Simulation summary

InSH (space group P-6m2) / WC / density of states within about 0.2 eV of the Fermi energy: 0.313 states/eV per atom / average electron speed at the Fermi level: 5.402 10⁵ m/s